DFT results

When a two-dimensional structure of HfSnS2Se2 is calculated with r²SCAN, the VBM depth below vacuum is 6.26 eV. When a two-dimensional structure of Bi2Te3 is calculated with GGA-PBEsol, the VBM depth below vacuum is 5.42 eV.